Re5Ga [Cmmm] | GGA-PBEsol | bulk modulus 323 GPa
LaPd [Pnma, #62] | PET-OMat-S (machine-learned potential) | bulk modulus 66 GPa
Rb3KHg2Pb2 [Pm] | r²SCAN | bulk modulus 13 GPa
caesium lead triiodide [Cmcm, #63] | PET-MAD-S 1.6 (machine-learned potential) | bulk modulus 15 GPa [experimental value: CsPbI3 (orthorhombic Pnma): bulk modulus = 27.7 GPa (298 K, synchrotron XRD)]
AlCr2LuO6 [R3, #146], constrained to the ScCr2AlO6 lattice | GGA-PBEsol | bulk modulus 248 GPa
AsNa2O4Tl [I-42m, #121] | SevenNet-l3i5 (machine-learned potential) | bulk modulus 42 GPa
In6MoO12 [R-3, #148] | PET-OMat-S (machine-learned potential) | bulk modulus 146 GPa
C3Ta2Zr2 [C2/m, #12] | r²SCAN | bulk modulus 226 GPa